Simulation summary

compound, symmetry, case, functional, remark, result
Al2B3P4As, R3m, -, LDA, doubtful: it includes the strain energy of another functional's geometry, heat of formation -0.2 eV/atom
Co1 Ru5 Ta2, I4/mmm, -, GGA-PBEsol, -, heat of formation -0.2 eV/atom
Ga1 Ni2 Sb1, P6̄m2, -, PET-OMat-S (machine-learned potential), -, VRH shear modulus G 34.00 GPa; Hill Young's modulus EH 93.18 GPa; c11 148.0 GPa; c12 121.2 GPa; c13 88.18 GPa; c33 184.6 GPa
Cu1 In1 Sn1, F4̄3m, -, WC, -, volume 21 A^3/atom
F6 Nb1 V1, I4/mmm, +1.5% equibiaxial strain in (001), r²SCAN, -, net magnetic moment μ 0.0 μB/atom
Cd1 S1 Se1 Zn1, Pmc2₁, -, r²SCAN, -, static εr 9
CuPt-ordered Ga₂PAs, R3m, -, r²SCAN, -, unit-cell parameter a 3.930 Å; unit-cell parameter c 19.27 Å; D_calc 4.743 g cm⁻³; mean nearest-neighbor separation 2.384 Å
Al2 As1 In2 N2 P1, Cm, -, optPBE-vdW, -, volume 19 A^3/atom
Mg3 Y1, Pm3̄m, -, PET-OMAD-S (machine-learned potential), -, frequency of the lowest Γ-point optical mode (negative values denote imaginary frequencies) 139.9 1/cm
Cu1 Ga1 O4 Sn2, C2/m, -, GGA-PBEsol, doubtful, ε∞ (isotropic average) 9.043; long-wavelength index of refraction (isotropic average) 3.007
La1 Ru2 Si2 Y1, P4mm, -, GGA-PBEsol, -, incompressibility 92 GPa
Co2RhNi3Mg6, Immm, -, HSE06, -, density of states within about 0.4 eV of the Fermi energy 0.361 states/eV per atom